| formula | system | functional | remark | result |
|---|---|---|---|---|
| decomposition step of surface-bound cyclic C(CH2CH3)CH2CH2CH2CH to cyclic C(CH2CH3)CH2CH2CHCH plus adsorbed H on Co/Si-terminated CoSi2(110) | - | optB88-vdW//rev-vdW-DF2 | the same calculation in rev-vdW-DF2 missed its lab check | activation barrier relative to the adsorbed reactant 0.91 eV; transition-state energy referenced to the vapour-phase reactant -0.40 eV |
| AlH(CH3)2* dissociation to AlH(CH3)* and CH3* on the Al-terminated Al3Ti(110) surface at a precoverage of 6.4 I nm⁻² | surface cell area 1.4 nm² | r2SCAN+rVV10//rev-vdW-DF2 | the same calculation in rev-vdW-DF2 missed its lab check on clean surfaces' barriers; the surface itself rearranges; the layer rearranges into a lower form than its reference; an adsorbed state may be short-lived; the layer has a lower arrangement that the search missed; counts from the reactant's rearranged layer | activation barrier relative to the adsorbed reactant 0.55 eV |
| elementary step Rh(acac)(CO)2* → Rh(acac)(CO)* + CO* on the rhodium (211) surface predosed with 11.2 H per nm² | 1.78 nm² cell, acac: acetylacetonate | rev-vdW-DF2 | this method missed its lab check on clean surfaces' barriers | activation barrier relative to the adsorbed reactant 0.13 eV; transition-state energy referenced to the vapour-phase reactant -2.89 eV; change in transition-state energy from the clean surface, with both energies relative to the gas 1.11 eV |
| reaction HfH(cyclo[CCHCHCHCH])Cl* → HfH(cyclo[CCHCHCHCH])* + Cl* on Hf/N-terminated HfN(100) | - | optB88-vdW//rev-vdW-DF2 | the same calculation in rev-vdW-DF2 missed its lab check | activation barrier relative to the adsorbed reactant 1.01 eV |
| SiH2(CH3)2(ads) → SiH2CH3(ads) + CH3(ads) on Ni(111) | - | optB88-vdW//rev-vdW-DF2 | the same calculation in rev-vdW-DF2 missed its lab check; the path may rise further; it probably has a faster way to split; only an estimate, as no saddle converged; further bonds break past the saddle | activation barrier relative to the adsorbed reactant 0.04 eV; transition-state energy referenced to the vapour-phase reactant -0.37 eV |
| reaction AlCpCl* → Al(Cp)* + Cl* on Al-terminated D023-ZrAl3(110) | - | optB88-vdW//rev-vdW-DF2 | the same calculation in rev-vdW-DF2 missed its lab check | activation barrier relative to the adsorbed reactant 0.14 eV |
| SiFN(CH3)2* dissociating to N(CH3)2* + SiF* on Mo/Si-terminated tetragonal MoSi2 (110) | - | r2SCAN+rVV10//rev-vdW-DF2 | the same calculation in rev-vdW-DF2 missed its lab check | activation barrier relative to the adsorbed reactant 0.99 eV |
| the reaction Al(CH3CH(CH2)CH3)(Cp)* → Al(Cp)* + CH3CH(CH2)CH3* on Al/Cu-terminated η2-CuAl(001) (axes b < c < a) | - | r2SCAN+rVV10//rev-vdW-DF2 | the same calculation in rev-vdW-DF2 missed its lab check | activation barrier relative to the adsorbed reactant 0.37 eV |
| Ta(CH3OH)(CH3O)4N* → Ta(CH3O)4N* + CH3OH* on the N-terminated ε-TaN(10-11) surface | - | RPBE//rev-vdW-DF2 | the barrier may be far too high, as the path may not begin at the reactant's lowest pose | activation barrier relative to the adsorbed reactant 0.03 eV |
| transfer of one H atom from adsorbed cyclo[CH(CH2CH3)CH2CH2CH2CH2] to the surface, giving cyclo[C(CH2CH3)CH2CH2CH2CH2]*, on the aluminum-terminated (100) facet of NiAl | - | r2SCAN+rVV10//rev-vdW-DF2 | the same calculation in rev-vdW-DF2 missed its lab check; further bonds break past the saddle | activation barrier relative to the adsorbed reactant 1.22 eV; transition-state energy referenced to the vapour-phase reactant 0.69 eV |
| (CH3)3CNH2(ads) → CH3C(CH2)(CH3)NH2(ads) + H(ads) on Ir(111) with 1.9 nm⁻² of preadsorbed hexafluoroacetylacetonate | 1.61 nm² cell, hfac: hexafluoroacetylacetonate | r2SCAN+rVV10//rev-vdW-DF2 | the same calculation in rev-vdW-DF2 missed its lab check on clean surfaces' barriers | activation barrier relative to the adsorbed reactant 0.53 eV |
| splitting of adsorbed SiClOCH3 into adsorbed SiOCH3 and one chlorine adatom on the silicon-terminated (210) face of HfSi (axis lengths b < c < a) | - | RPBE//rev-vdW-DF2 | - | activation barrier relative to the adsorbed reactant 0.08 eV |